Computed values

With PBEsol, we obtain for Pd₅NiSi₆ (C2/m) a volume of 13.4 Å³ per atom.
Calculations on La₃NbSb₅ (P6₃/mcm) with r2SCAN (remark: doubtful) yield a density of states within about 0.4 eV of the Fermi level of 0.553 states/eV per atom.
Calculations on CrPb₄S₂Te₃ (I4mm) with PET-OMat-S (machine-learned potential) yield a volume of 30.3 Å³ per atom.
Calculations on TiAu2 (I4/mmm) (+1.2% shear strain between [100] and [001]) with PBEsol yield a density of states within about 0.2 eV of the Fermi level of 0.618 states/eV per atom, a mean Fermi velocity of 2.034 10⁵ m/s, a spin polarisation near the Fermi level of 30.43 %, a largest spin moment on one atom of 0.226 μB, an energy relative to the unstrained cell of 0.595 meV/atom and a shear stress of 0.968 GPa.